Relaxed structures from a DFT study of Re on Mg's site in MgZnSe2 (P-4m2)

They can include metastable forms and reference structures, such as a clean host or a free molecule. Learned potentials proposed many of the starting structures, and made any amorphous part.

A periodic cell (Mg11ReSe24Zn12, charge -3, net moment 2 μB), relaxed in HSE06:
48
Lattice="-4.0806 -8.1612 -5.8158 4.0806 -8.1612 5.8158 -8.1612 4.0806 5.8158" pbc="T T T"
Zn -2.063 -10.227 -2.868
Zn -6.363 -6.1 -2.763
Se -1.997 -8.132 -1.57
Se -2.024 -4.083 -1.589
Se -2.017 -12.275 -1.525
Se -6.146 -8.187 -1.443
Se -6.228 -4.016 -1.444
Mg -4.037 -4.038 -0.118
Mg -4.01 -8.21 -0.009
Mg -8.394 -3.99 0.033
Mg -0.087 -3.898 -0.022
Mg -4.013 -12.189 0.064
Mg -8.154 -8.141 0.11
Se -4.037 -6.077 1.447
Se -0.027 -6.042 1.445
Se -4.113 -10.177 1.541
Se 0.05 -10.202 1.481
Se -7.98 -1.96 1.524
Se -3.988 -2.039 1.507
Se 0.079 -1.81 1.451
Se -8.135 -6.063 1.554
Se -0.302 -14.146 1.721
Zn -10.261 -3.036 1.922
Zn -2.05 -10.235 2.787
Zn 1.975 -6.17 2.89
Zn -2.023 -6.104 2.885
Zn -6.059 -6.038 2.868
Zn -6.009 -2.035 2.922
Zn -1.918 -1.998 2.855
Zn 2.032 -10.168 3.011
Zn -7.159 -10.237 3.919
Se -6.04 -12.539 4.112
Se -1.934 -8.162 4.244
Se -6.047 -8.005 4.274
Se -1.973 -4.055 4.291
Se -6.03 -4.046 4.326
Se 2.259 -8.106 4.359
Se -6.102 -0.069 4.381
Mg -4.013 -8.18 5.742
Mg 0.15 -8.186 5.748
Re -7.74 -11.789 5.825
Mg -8.075 -8.316 5.812
Mg -8.14 -4.066 5.783
Mg -3.986 -4.045 5.874
Se -4.151 -6.156 7.265
Se -0.086 -6.181 7.282
Se -4.095 -2.027 7.398
Zn -2.146 -6.361 8.622

A periodic cell (Mg11ReSe24Zn12, charge +5), relaxed in HSE06 with forces of up to 0.19 eV/Å left:
48
Lattice="-4.0806 -8.1612 -5.8158 4.0806 -8.1612 5.8158 -8.1612 4.0806 5.8158" pbc="T T T"
Re -4.072 -8.165 -5.792
Zn -6.468 -6.152 -2.661
Se -2.106 -12.198 -1.487
Se -6.04 -8.198 -1.519
Se -2.039 -8.18 -1.469
Se -6.153 -4.082 -1.521
Se -2.119 -4.15 -1.509
Mg -4.159 -12.143 0.022
Mg -8.096 -8.218 -0.002
Mg -4.148 -4.174 0.035
Mg -4.053 -8.18 0.085
Mg -8.022 -4.07 0.168
Se 0 -14.507 1.411
Se 0.047 -1.846 1.369
Se -8.078 -6.182 1.497
Se 0.007 -6.094 1.528
Se -4.112 -2.076 1.452
Se -8.116 -1.954 1.479
Se -4.061 -10.206 1.608
Se -0.027 -10.217 1.552
Se -4.059 -6.154 1.557
Zn -6.103 -9.803 2.761
Zn -6.053 -6.074 2.935
Zn -2.039 -6.112 2.902
Zn -6.107 -2.082 2.897
Zn -2.035 -10.172 2.979
Zn -9.829 -6.088 3.091
Zn -9.852 -2.106 3.089
Zn -2.373 -2.05 3.063
Se -1.919 -8.127 4.283
Se -6.132 -4.062 4.292
Se -2.013 -4.074 4.255
Se -6.074 -0.057 4.334
Se 2.303 -8.184 4.438
Se -6.094 -8.084 4.388
Se -6.332 -12.223 4.49
Mg -8.187 -8.06 5.737
Mg -4.072 -4.068 5.729
Mg -8.178 -0.114 5.685
Mg -3.969 -8.091 5.76
Mg -0.052 -8.136 5.937
Mg -8.106 -4.081 5.851
Se -4.068 -6.056 7.321
Se -0.04 -6.042 7.331
Se -4.03 -2.098 7.353
Zn -6.107 -6.518 8.463
Zn -2.074 -6.474 8.549
Zn -6.086 -1.662 8.473

A periodic cell (Mg11ReSe24Zn12, charge -2, net moment 3 μB), relaxed in HSE06 with forces of up to 0.10 eV/Å left:
48
Lattice="-4.0806 -8.1612 -5.8158 4.0806 -8.1612 5.8158 -8.1612 4.0806 5.8158" pbc="T T T"
Se -3.999 -6.06 -3.993
Zn -2.152 -10.203 -3.017
Zn -6.172 -6.137 -2.895
Se -2.096 -12.278 -1.649
Se -6.135 -8.185 -1.483
Se -2.016 -8.236 -1.485
Se -6.186 -4.053 -1.47
Se -2.039 -4.072 -1.479
Mg -4.038 -12.269 -0.001
Mg -4.08 -8.151 0.011
Mg 0.018 -8.249 0.031
Mg -8.309 -4.069 -0.048
Mg -4.116 -4.029 0.014
Mg -0.028 -3.948 0.07
Se -0.056 -10.426 1.343
Se -0.027 -6.111 1.434
Se -0.052 -1.767 1.389
Se -4.037 -10.206 1.51
Se -8.179 -6.1 1.504
Se -4.063 -6.101 1.53
Se -8.135 -2.047 1.515
Se -4.054 -1.988 1.536
Zn -6.097 -10.279 2.899
Zn -1.969 -10.171 2.923
Zn -6.127 -6.141 2.899
Zn -1.975 -2.055 2.875
Zn -6.094 -2.006 2.904
Zn -1.994 -6.223 2.953
Zn -10.068 -2.075 3.035
Se 1.988 -8.315 3.964
Se -6.095 -8.199 4.267
Se -6.113 -4.081 4.285
Se -1.999 -4.109 4.274
Se -6.176 0.032 4.315
Se -6.396 -12.16 4.425
Se -1.81 -8.196 4.355
Mg -8.23 -8.567 5.663
Mg -3.951 -8.226 5.693
Mg -4.048 -4.111 5.787
Mg -4.112 0.018 5.802
Re 3.527 -7.662 5.854
Mg 0.85 -7.963 6.219
Se -4.059 -6.205 7.23
Se -4.046 -2.045 7.267
Se -0.13 -6 7.486
Zn -6.163 -6.296 8.516
Zn -6.108 -2.112 8.65
Zn -2.18 -5.99 8.832

A periodic cell (Mg11ReSe24Zn12, charge +4, net moment 1 μB), relaxed in HSE06 with forces of up to 0.14 eV/Å left:
48
Lattice="-4.0806 -8.1612 -5.8158 4.0806 -8.1612 5.8158 -8.1612 4.0806 5.8158" pbc="T T T"
Re -4.072 -8.17 -5.801
Zn -6.386 -6.141 -2.716
Se -2.098 -12.194 -1.493
Se -6.056 -8.178 -1.511
Se -2.033 -8.179 -1.465
Se -2.092 -4.158 -1.517
Se -6.144 -4.077 -1.523
Mg -4.15 -12.15 0.019
Mg -8.111 -8.207 0
Mg -4.125 -4.144 0.025
Mg -4.06 -8.175 0.081
Mg -8.07 -4.098 0.123
Se 0.046 -14.476 1.412
Se -0.02 -1.875 1.394
Se -8.093 -6.178 1.509
Se 0.012 -6.104 1.539
Se -4.095 -2.058 1.465
Se -8.12 -1.998 1.486
Se -4.077 -10.203 1.608
Se 0.002 -10.219 1.565
Se -4.059 -6.137 1.551
Zn -6.126 -9.932 2.838
Zn -6.064 -6.09 2.93
Zn -2.041 -6.102 2.913
Zn -6.102 -2.081 2.899
Zn -2.031 -10.172 2.959
Zn -9.911 -6.081 3.047
Zn -9.963 -2.12 3.007
Zn -2.243 -2.016 2.979
Se -2.012 -4.046 4.248
Se -1.937 -8.128 4.288
Se -6.127 -4.073 4.294
Se -6.075 -0.053 4.319
Se -6.303 -12.194 4.447
Se 2.261 -8.226 4.432
Se -6.098 -8.105 4.375
Mg -4.064 -4.07 5.737
Mg -8.159 -0.096 5.709
Mg -8.182 -8.076 5.755
Mg -3.988 -8.129 5.778
Mg -0.041 -8.119 5.925
Mg -8.108 -4.088 5.852
Se -4.061 -6.08 7.311
Se -0.039 -6.037 7.348
Se -4.045 -2.087 7.345
Zn -6.086 -1.735 8.533
Zn -6.078 -6.403 8.564
Zn -2.076 -6.388 8.605

A periodic cell (Mg11ReSe24Zn12, charge +1, net moment 2 μB), relaxed in HSE06:
48
Lattice="-4.0806 -8.1612 -5.8158 4.0806 -8.1612 5.8158 -8.1612 4.0806 5.8158" pbc="T T T"
Zn -6.164 -6.143 -2.853
Se -2.04 -12.249 -1.523
Se -6.124 -8.165 -1.488
Se -2.031 -8.167 -1.458
Se -6.187 -4.095 -1.504
Se -2.075 -4.075 -1.514
Mg -4.08 -12.233 0.002
Mg -4.089 -8.175 0.046
Mg -8.251 -4.085 0.023
Mg -4.128 -4.095 0.009
Se -0.007 -10.26 1.508
Se -8.171 -6.121 1.526
Se -4.078 -6.123 1.538
Se 0.011 -6.066 1.501
Se -8.17 -2.033 1.51
Se -4.075 -2.034 1.506
Se 0.025 -1.875 1.516
Se 0.037 -14.419 1.566
Se -4.086 -10.227 1.56
Zn -6.152 -10.161 2.885
Zn -2.028 -10.222 2.919
Zn -6.121 -6.116 2.914
Zn -2.025 -6.115 2.895
Zn -6.123 -2.043 2.891
Zn -2.079 -2.007 2.927
Zn -10.148 -6.092 2.963
Zn -10.127 -2.065 2.983
Se 2.16 -8.185 4.208
Se -6.304 -12.251 4.307
Se -6.108 -8.166 4.3
Se -1.952 -8.163 4.272
Se -6.126 -4.072 4.284
Se -2.007 -4.062 4.263
Se -6.141 0.007 4.279
Mg -8.149 -8.231 5.799
Mg -4.022 -8.183 5.764
Mg 0.072 -8.155 5.82
Re 4.008 -8.129 5.809
Mg -8.131 -4.083 5.848
Mg -4.064 -4.073 5.762
Mg -4.108 0.021 5.804
Mg -8.176 0.074 5.789
Se -4.071 -6.132 7.267
Se 0.005 -6.114 7.34
Se -4.069 -2.036 7.29
Zn -6.095 -6.209 8.631
Zn -6.093 -1.977 8.645
Zn -2.073 -6.164 8.673

A periodic cell (Mg11ReSe24Zn12, charge +1), relaxed in HSE06 with forces of up to 0.15 eV/Å left:
48
Lattice="-4.0806 -8.1612 -5.8158 4.0806 -8.1612 5.8158 -8.1612 4.0806 5.8158" pbc="T T T"
Zn -6.165 -6.151 -2.897
Se -2.053 -12.21 -1.53
Se -6.111 -8.169 -1.518
Se -2.051 -8.163 -1.503
Se -6.139 -4.105 -1.539
Se -2.073 -4.111 -1.537
Mg -4.087 -12.226 0.001
Mg -4.087 -8.178 0.035
Mg -8.162 -4.089 0.018
Mg -4.107 -4.099 0
Se -0.004 -1.939 1.444
Se -0.008 -14.379 1.451
Se 0.012 -10.213 1.54
Se -8.154 -6.13 1.514
Se -4.072 -6.126 1.526
Se 0.028 -6.111 1.536
Se -4.099 -2.05 1.507
Se -8.16 -2.035 1.501
Se -4.088 -10.221 1.559
Zn -6.146 -10.158 2.903
Zn -2.034 -10.206 2.921
Zn -10.163 -6.086 2.913
Zn -6.112 -6.111 2.906
Zn -2.03 -6.115 2.898
Zn -10.162 -2.074 2.911
Zn -6.131 -2.049 2.902
Zn -2.086 -2.015 2.901
Se -1.992 -8.156 4.287
Se 2.138 -8.163 4.343
Se -6.105 -8.149 4.297
Se -6.126 -4.079 4.29
Se -2.013 -4.059 4.258
Se -6.127 -0.008 4.291
Se -6.231 -12.243 4.357
Mg -4.048 -8.16 5.792
Re 4.076 -8.161 5.81
Mg -8.154 -8.142 5.781
Mg -8.148 -4.082 5.826
Mg -4.064 -4.073 5.771
Mg -8.177 -0.019 5.776
Mg -4.087 -0.001 5.808
Mg 0.006 -8.151 5.854
Se -4.078 -6.108 7.31
Se -0.03 -6.097 7.35
Se -4.071 -2.052 7.323
Zn -6.089 -6.175 8.696
Zn -2.079 -6.16 8.711
Zn -6.084 -1.989 8.707

A periodic cell (Mg11ReSe24Zn12, charge +1, net moment 4 μB), relaxed in HSE06:
48
Lattice="-4.0806 -8.1612 -5.8158 4.0806 -8.1612 5.8158 -8.1612 4.0806 5.8158" pbc="T T T"
Zn -2.03 -6.145 -2.878
Zn -6.237 -6.103 -2.809
Se -2.03 -12.225 -1.499
Se -6.118 -8.163 -1.501
Se -2.038 -8.148 -1.469
Se -6.185 -4.058 -1.48
Se -2.079 -4.061 -1.541
Re -0.009 -16.306 0.005
Mg 0.004 -12.28 0.022
Mg -4.089 -12.221 -0.001
Mg -4.093 -8.183 0.045
Mg -8.242 -4.105 0.03
Mg -4.113 -4.093 0.009
Se 0.003 -10.212 1.539
Se -8.135 -6.146 1.523
Se -4.072 -6.129 1.532
Se -0.003 -6.053 1.485
Se -8.195 -2.05 1.512
Se -4.061 -2.03 1.496
Se 0.123 -1.934 1.535
Se -0.108 -14.373 1.576
Se -4.099 -10.227 1.57
Zn -6.168 -10.209 2.905
Zn -2.041 -10.196 2.927
Zn -6.102 -6.153 2.919
Zn -2.026 -6.112 2.896
Zn -6.125 -2.08 2.88
Zn -2.043 -1.995 2.896
Zn -10.075 -6.095 2.991
Se 2.141 -8.056 4.234
Se -2.003 -4.049 4.247
Se -6.231 -12.374 4.263
Se -6.127 -8.205 4.313
Se -1.978 -8.146 4.288
Se -6.122 -4.102 4.279
Se -6.127 -0.039 4.266
Mg -4.047 -8.191 5.778
Mg 0.07 -8.149 5.804
Mg -8.133 -4.067 5.838
Mg -4.057 -4.075 5.754
Mg -4.095 -0.007 5.8
Mg -8.171 0.065 5.761
Se -4.086 -6.128 7.269
Se -0.003 -6.115 7.315
Se -4.076 -2.052 7.301
Zn -2.06 -6.247 8.622
Zn -6.117 -1.914 8.629
Zn -6.081 -6.128 8.679

A periodic cell (Mg11ReSe24Zn12, charge -1), relaxed in HSE06:
48
Lattice="-4.0806 -8.1612 -5.8158 4.0806 -8.1612 5.8158 -8.1612 4.0806 5.8158" pbc="T T T"
Zn -6.015 -6.159 -2.953
Zn -2.088 -10.141 -2.933
Zn -2.079 -6.184 -2.928
Se -2.044 -12.211 -1.541
Se -6.102 -8.164 -1.495
Se -6.132 -4.114 -1.522
Se -2.056 -4.112 -1.542
Se -2.011 -8.166 -1.448
Mg -0.009 -12.405 -0.01
Mg -4.057 -12.254 0.014
Mg -4.07 -8.184 0.039
Mg -8.147 -8.137 0.014
Mg -8.202 -4.086 0.011
Mg -4.083 -4.072 -0.002
Mg -0.016 -3.916 -0.017
Mg 0.031 -8.164 0.056
Se 0.044 -14.516 1.415
Se 0.039 -1.799 1.402
Se -0.003 -10.295 1.47
Se -4.064 -6.116 1.536
Se 0.01 -6.03 1.465
Se -8.132 -2.053 1.545
Se -4.055 -2.044 1.544
Se -4.092 -10.232 1.571
Se -8.14 -6.112 1.551
Zn -2.008 -10.227 2.91
Zn -6.107 -6.127 2.934
Zn -1.997 -6.113 2.899
Zn -6.099 -2.029 2.933
Zn -1.935 -1.995 2.854
Zn -6.127 -10.288 3.011
Se 1.816 -8.171 4.049
Se -6.105 -8.175 4.315
Se -2.007 -8.165 4.295
Se -6.099 -4.08 4.326
Se -1.996 -4.053 4.269
Se -6.109 0.022 4.312
Se -6.321 -12.234 4.516
Re 3.667 -8.153 5.556
Mg -4.052 -8.189 5.82
Mg -4.035 -4.077 5.806
Mg 0.023 -8.14 5.882
Se -4.017 -6.128 7.315
Se -4.027 -2.035 7.324
Se 0.005 -6.098 7.398
Zn -6.081 -6.22 8.649
Zn -6.082 -1.95 8.664
Zn -2.037 -6.021 8.827

A periodic cell (Mg11ReSe24Zn12, charge -1, net moment 4 μB), relaxed in HSE06 with forces of up to 0.12 eV/Å left:
48
Lattice="-4.0806 -8.1612 -5.8158 4.0806 -8.1612 5.8158 -8.1612 4.0806 5.8158" pbc="T T T"
Zn -2.063 -10.199 -2.913
Zn -6.084 -6.11 -2.897
Zn -2.062 -6.116 -2.917
Se -2.046 -12.266 -1.55
Se -6.117 -8.155 -1.495
Se -2.038 -8.158 -1.519
Se -6.151 -4.063 -1.483
Se -2.07 -4.056 -1.538
Mg -4.054 -12.254 0.008
Mg -4.069 -8.164 0.009
Mg -0.004 -8.164 -0.001
Mg -8.157 -8.148 0.009
Mg -8.238 -4.073 -0.001
Mg -4.088 -4.071 0.01
Se -0.03 -10.26 1.444
Se -0.035 -6.067 1.443
Se -0.001 -14.337 1.536
Se -4.063 -10.207 1.524
Se -8.161 -6.111 1.532
Se -4.071 -6.121 1.531
Se -8.159 -2.038 1.531
Se -4.061 -2.043 1.544
Se -0.003 -1.988 1.536
Zn -6.106 -10.251 2.94
Zn -2.013 -10.204 2.913
Zn -6.116 -6.124 2.918
Zn -2.012 -6.132 2.917
Zn -6.111 -2.031 2.914
Zn -2.002 -2.038 2.922
Se 2.003 -8.165 4.141
Se -6.222 -12.241 4.344
Se -6.096 -8.174 4.296
Se -1.965 -8.168 4.317
Se -6.109 -4.079 4.309
Se -2.025 -4.098 4.318
Se -6.112 0.015 4.297
Mg -8.168 -8.285 5.778
Mg -4.038 -8.175 5.801
Mg 0.144 -8.16 5.842
Re 3.886 -8.168 5.782
Mg -4.064 -4.089 5.833
Mg -8.181 0.12 5.777
Se -4.056 -6.143 7.32
Se -4.059 -2.033 7.321
Se 0.026 -6.118 7.354
Zn -6.14 -6.141 8.646
Zn -6.145 -2.026 8.646
Zn -2.019 -6.071 8.752

A periodic cell (Mg11ReSe24Zn12, net moment 3 μB), relaxed in HSE06:
48
Lattice="-4.0806 -8.1612 -5.8158 4.0806 -8.1612 5.8158 -8.1612 4.0806 5.8158" pbc="T T T"
Zn -2.082 -6.126 -2.885
Zn -6.197 -6.09 -2.831
Se -2.028 -12.239 -1.506
Se -6.123 -8.152 -1.493
Se -2.031 -8.149 -1.475
Se -6.181 -4.05 -1.468
Se -2.068 -4.04 -1.535
Re -0.015 -16.297 -0.002
Mg 0.004 -12.307 0.018
Mg -4.075 -12.233 -0.002
Mg -4.084 -8.174 0.03
Mg -8.266 -4.104 0.02
Mg -4.099 -4.076 0.01
Se -4.09 -10.22 1.549
Se 0.002 -10.223 1.516
Se -8.142 -6.141 1.527
Se -4.074 -6.123 1.531
Se -0.014 -6.057 1.472
Se -8.201 -2.054 1.525
Se -4.051 -2.027 1.516
Se 0.11 -1.937 1.535
Se -0.093 -14.353 1.577
Zn -6.159 -10.271 2.91
Zn -2.033 -10.202 2.913
Zn -6.109 -6.16 2.921
Zn -2.022 -6.114 2.903
Zn -6.125 -2.073 2.88
Zn -1.984 -1.994 2.889
Zn -10.125 -6.107 2.971
Se 2.118 -8.069 4.229
Se -6.217 -12.362 4.261
Se -6.123 -8.219 4.298
Se -1.982 -8.155 4.292
Se -6.119 -4.103 4.284
Se -2.011 -4.055 4.265
Se -6.128 -0.034 4.269
Mg -4.054 -8.202 5.781
Mg 0.09 -8.153 5.798
Mg -8.14 -4.073 5.834
Mg -4.061 -4.084 5.774
Mg -4.099 -0.002 5.804
Mg -8.166 0.094 5.779
Se -4.083 -6.144 7.271
Se 0.006 -6.12 7.316
Se -4.083 -2.048 7.296
Zn -2.05 -6.207 8.646
Zn -6.134 -1.959 8.647
Zn -6.094 -6.079 8.694

A periodic cell (Mg11ReSe24Zn12, net moment 5 μB), relaxed in HSE06:
48
Lattice="-4.0806 -8.1612 -5.8158 4.0806 -8.1612 5.8158 -8.1612 4.0806 5.8158" pbc="T T T"
Zn -6.149 -6.101 -2.865
Zn -2.03 -6.105 -2.874
Se -2.027 -12.249 -1.514
Se -6.122 -8.157 -1.509
Se -2.034 -8.148 -1.503
Se -6.151 -4.063 -1.486
Se -2.051 -4.049 -1.516
Re -0.022 -16.288 -0.003
Mg -4.07 -12.24 -0.001
Mg -4.079 -8.162 0.011
Mg -8.219 -4.089 0.016
Mg -4.09 -4.079 0.008
Se -4.074 -10.203 1.52
Se -0.012 -10.215 1.496
Se -8.166 -6.134 1.524
Se -4.073 -6.122 1.528
Se 0 -6.086 1.488
Se -8.177 -2.047 1.524
Se -4.072 -2.036 1.52
Se -0.005 -14.265 1.584
Se 0.016 -2.026 1.558
Zn -6.13 -10.219 2.886
Zn -2.033 -10.202 2.913
Zn -10.173 -6.111 2.945
Zn -6.117 -6.148 2.907
Zn -2.022 -6.115 2.902
Zn -6.124 -2.061 2.894
Zn -2.039 -2.027 2.914
Se -6.132 -12.272 4.248
Se 2.038 -8.153 4.226
Se -6.118 -8.193 4.286
Se -2.012 -8.156 4.292
Se -6.12 -4.098 4.283
Se -2.028 -4.077 4.293
Se -6.132 -0.01 4.275
Mg -8.149 -8.199 5.816
Mg -4.067 -8.19 5.79
Mg 0.048 -8.168 5.806
Mg -8.148 -4.072 5.823
Mg -4.074 -4.091 5.793
Mg -4.096 -0.003 5.803
Mg -8.168 0.058 5.796
Se -4.088 -6.141 7.301
Se 0.016 -6.128 7.324
Se -4.079 -2.049 7.31
Zn -2.048 -6.162 8.673
Zn -6.125 -6.128 8.681
Zn -6.123 -2.004 8.682

A periodic cell (Mg11ReSe24Zn12, charge +2, net moment 3 μB), relaxed in HSE06:
48
Lattice="-4.0806 -8.1612 -5.8158 4.0806 -8.1612 5.8158 -8.1612 4.0806 5.8158" pbc="T T T"
Zn -6.23 -6.156 -2.823
Se -2.042 -12.233 -1.521
Se -6.113 -8.171 -1.489
Se -2.028 -8.167 -1.457
Se -6.181 -4.098 -1.521
Se -2.08 -4.101 -1.529
Mg -4.091 -12.211 -0.005
Mg -8.227 -4.084 0.017
Mg -4.131 -4.11 0.003
Mg -4.083 -8.174 0.052
Se 0.01 -14.452 1.548
Se 0.006 -10.251 1.519
Se -8.155 -6.123 1.509
Se -4.069 -6.126 1.534
Se 0.023 -6.07 1.507
Se -8.16 -2.028 1.487
Se -4.084 -2.038 1.484
Se 0.017 -1.868 1.527
Se -4.074 -10.223 1.564
Zn -6.149 -10.078 2.83
Zn -2.02 -10.213 2.924
Zn -6.106 -6.109 2.904
Zn -2.022 -6.117 2.889
Zn -6.122 -2.051 2.883
Zn -10.074 -6.082 2.986
Zn -10.074 -2.09 2.981
Zn -2.151 -2.009 2.954
Se 2.221 -8.177 4.229
Se -2.001 -4.063 4.246
Se -6.305 -12.249 4.263
Se -6.104 -8.153 4.3
Se -1.932 -8.159 4.265
Se -6.127 -4.071 4.27
Se -6.137 0 4.272
Mg -4.007 -8.178 5.743
Mg -4.063 -4.07 5.733
Mg -8.145 -8.21 5.792
Mg 0.076 -8.153 5.82
Re 4.067 -8.155 5.803
Mg -8.115 -4.081 5.845
Mg -8.176 0.048 5.772
Mg -4.104 0.017 5.794
Se -4.069 -6.122 7.246
Se 0.001 -6.102 7.32
Se -4.068 -2.042 7.278
Zn -6.075 -6.265 8.599
Zn -2.075 -6.232 8.617
Zn -6.08 -1.919 8.619

A periodic cell (Mg11ReSe24Zn12, charge +2, net moment 1 μB), relaxed in HSE06:
48
Lattice="-4.0806 -8.1612 -5.8158 4.0806 -8.1612 5.8158 -8.1612 4.0806 5.8158" pbc="T T T"
Zn -6.223 -6.159 -2.874
Se -6.153 -4.108 -1.551
Se -2.055 -12.198 -1.527
Se -6.099 -8.176 -1.53
Se -2.042 -8.166 -1.502
Se -2.081 -4.132 -1.544
Mg -4.101 -12.204 -0.006
Mg -4.083 -8.179 0.035
Mg -8.153 -4.091 0.028
Mg -4.121 -4.119 -0.008
Se 0.003 -1.896 1.441
Se -0.004 -14.432 1.451
Se 0.016 -10.225 1.538
Se -8.135 -6.139 1.498
Se -4.063 -6.132 1.522
Se 0.037 -6.1 1.531
Se -4.102 -2.055 1.479
Se -8.146 -2.025 1.478
Se -4.082 -10.217 1.564
Zn -2.028 -10.203 2.921
Zn -6.139 -10.088 2.872
Zn -10.09 -6.078 2.933
Zn -6.095 -6.102 2.9
Zn -2.025 -6.112 2.888
Zn -10.096 -2.092 2.924
Zn -6.125 -2.059 2.89
Zn -2.143 -2.016 2.911
Se -2.009 -4.054 4.241
Se -6.28 -12.242 4.339
Se -1.957 -8.151 4.273
Se 2.203 -8.166 4.325
Se -6.094 -8.133 4.304
Se -6.125 -4.076 4.281
Se -6.118 -0.021 4.288
Mg -8.176 -0.032 5.749
Mg -8.147 -8.136 5.763
Mg -4.018 -8.149 5.77
Mg -8.133 -4.083 5.829
Mg -4.06 -4.068 5.75
Mg -4.074 -0.012 5.797
Mg 0.015 -8.146 5.859
Se -4.073 -6.101 7.298
Se -0.036 -6.085 7.332
Se -4.061 -2.057 7.319
Zn -6.079 -6.245 8.655
Zn -2.082 -6.221 8.676
Zn -6.073 -1.925 8.669
Re -4.085 -4.081 11.62

A periodic cell (Mg11ReSe24Zn12, charge +5), relaxed in DD-RSH-CAM with forces of up to 0.17 eV/Å left:
48
Lattice="-4.0806 -8.1612 -5.8158 4.0806 -8.1612 5.8158 -8.1612 4.0806 5.8158" pbc="T T T"
Zn -6.457 -6.15 -2.661
Se -2.106 -12.211 -1.478
Se -6.04 -8.197 -1.505
Se -2.028 -8.178 -1.453
Se -6.159 -4.08 -1.502
Se -2.112 -4.137 -1.499
Mg -4.16 -12.148 0.023
Mg -8.092 -8.219 0
Mg -4.145 -4.173 0.029
Re -12.22 -4.088 0.011
Mg -4.046 -8.18 0.082
Mg -8.009 -4.065 0.191
Se -0.009 -14.533 1.382
Se -4.103 -2.076 1.44
Se 0.04 -1.832 1.356
Se -0.027 -10.225 1.54
Se -8.096 -6.184 1.489
Se -4.066 -6.152 1.544
Se 0.003 -6.087 1.512
Se -8.128 -1.945 1.476
Se -4.058 -10.206 1.593
Zn -6.104 -9.809 2.755
Zn -6.062 -6.081 2.936
Zn -2.042 -6.109 2.899
Zn -6.104 -2.073 2.893
Zn -2.034 -10.176 2.977
Zn -9.845 -6.09 3.097
Zn -9.871 -2.104 3.087
Zn -2.367 -2.048 3.064
Se -1.919 -8.126 4.29
Se -6.139 -4.06 4.3
Se -2.019 -4.076 4.269
Se -6.067 -0.043 4.343
Se -6.1 -8.096 4.4
Se -6.318 -12.219 4.509
Se 2.312 -8.176 4.468
Mg -8.194 -8.064 5.736
Mg -4.077 -4.074 5.731
Mg -8.175 -0.113 5.679
Mg -3.97 -8.093 5.752
Mg -0.06 -8.137 5.937
Mg -8.105 -4.082 5.864
Se -4.066 -6.064 7.307
Se -0.024 -6.049 7.319
Se -4.034 -2.099 7.339
Zn -6.104 -6.508 8.465
Zn -2.066 -6.459 8.547
Zn -6.09 -1.671 8.473

A periodic cell (Mg11ReSe24Zn12, charge +4, net moment 1 μB), relaxed in DD-RSH-CAM with forces of up to 0.15 eV/Å left:
48
Lattice="-4.0806 -8.1612 -5.8158 4.0806 -8.1612 5.8158 -8.1612 4.0806 5.8158" pbc="T T T"
Zn -6.383 -6.139 -2.707
Se -2.101 -12.204 -1.482
Se -6.054 -8.176 -1.495
Se -6.144 -4.074 -1.504
Se -2.088 -4.145 -1.508
Se -2.028 -8.176 -1.445
Mg -4.153 -12.149 0.021
Mg -8.106 -8.21 -0.002
Re -12.226 -4.089 0.011
Mg -4.12 -4.142 0.022
Mg -4.058 -8.173 0.082
Mg -8.065 -4.095 0.134
Se 0.042 -14.484 1.378
Se -0.012 -1.877 1.367
Se -8.105 -6.182 1.5
Se -4.063 -6.135 1.538
Se 0.006 -6.098 1.522
Se -4.086 -2.055 1.453
Se -8.128 -1.994 1.481
Se -4.076 -10.201 1.598
Se -0.001 -10.223 1.553
Zn -6.132 -9.942 2.831
Zn -6.069 -6.099 2.93
Zn -2.043 -6.1 2.913
Zn -6.098 -2.08 2.895
Zn -2.031 -10.171 2.963
Zn -9.971 -2.118 3.014
Zn -2.24 -2.012 2.985
Zn -9.915 -6.081 3.057
Se -1.937 -8.125 4.302
Se -6.13 -4.075 4.303
Se -2.014 -4.046 4.26
Se -6.07 -0.045 4.324
Se -6.106 -8.119 4.384
Se -6.293 -12.196 4.484
Se 2.26 -8.223 4.462
Mg -4.067 -4.074 5.736
Mg -8.156 -0.091 5.703
Mg -8.188 -8.085 5.757
Mg -3.993 -8.134 5.771
Mg -0.038 -8.117 5.924
Mg -8.107 -4.089 5.86
Se -4.059 -6.086 7.29
Se -0.026 -6.038 7.336
Se -4.05 -2.088 7.326
Zn -6.09 -1.731 8.523
Zn -6.076 -6.396 8.559
Zn -2.073 -6.385 8.595

A periodic cell (Mg11ReSe24Zn12, charge +3, net moment 2 μB), relaxed in DD-RSH-CAM with forces of up to 0.18 eV/Å left:
48
Lattice="-4.0806 -8.1612 -5.8158 4.0806 -8.1612 5.8158 -8.1612 4.0806 5.8158" pbc="T T T"
Zn -6.29 -6.165 -2.82
Se -2.087 -12.195 -1.502
Se -6.089 -8.184 -1.503
Se -2.047 -8.172 -1.469
Se -6.159 -4.105 -1.535
Se -2.101 -4.14 -1.526
Mg -4.131 -12.184 0.006
Mg -4.135 -4.139 -0.001
Re -0.01 -0.003 -0.001
Mg -4.081 -8.183 0.054
Mg -8.112 -4.092 0.073
Se -0.014 -14.439 1.392
Se -0.002 -1.897 1.38
Se -0.005 -10.214 1.538
Se -8.124 -6.155 1.486
Se -4.07 -6.139 1.513
Se 0.022 -6.103 1.522
Se -4.109 -2.066 1.451
Se -8.141 -2.013 1.465
Se -4.091 -10.216 1.571
Zn -2.044 -10.187 2.944
Zn -6.144 -10.003 2.853
Zn -6.085 -6.095 2.914
Zn -2.043 -6.114 2.894
Zn -6.12 -2.072 2.895
Zn -2.211 -2.022 2.948
Zn -10.03 -6.073 2.967
Zn -10.04 -2.108 2.96
Se -1.961 -8.139 4.298
Se -6.132 -4.075 4.306
Se -2.017 -4.057 4.256
Se -6.105 -0.035 4.318
Se -6.295 -12.237 4.423
Se 2.206 -8.161 4.407
Se -6.099 -8.116 4.355
Mg -8.172 -8.09 5.747
Mg -4.069 -4.068 5.745
Mg -8.18 -0.077 5.718
Mg -4.012 -8.136 5.781
Mg -8.132 -4.082 5.835
Mg -4.061 -0.026 5.806
Mg -0.033 -8.139 5.901
Se -4.077 -6.087 7.287
Se -0.051 -6.064 7.33
Se -4.06 -2.068 7.31
Zn -6.09 -6.309 8.61
Zn -6.08 -1.857 8.622
Zn -2.097 -6.281 8.663
